Simulation summary

Compound  Case  Functional  Remark  Binding energy (positive if bound) relative to interstitial F 5.4 Å into the amorphous In3GaZn2O8 (Fermi level at the VBM of amorphous In3GaZn2O8) [eV]  Binding energy (positive if bound) relative to interstitial F 5.4 Å into the amorphous In3GaZn2O8 (Fermi level at mid-gap of amorphous In3GaZn2O8) [eV]
O-deficient site (V_O) with added F close to the a-HfO<sub>2</sub>/a-In<sub>3</sub>GaZn<sub>2</sub>O<sub>8</sub> interface  6.4 angstroms inside the In<sub>3</sub>GaZn<sub>2</sub>O<sub>8</sub> (amorphous) from interface 1  HSE06  one site in one model; a lower structure may be missing; not checked against measurements  1.52  1.52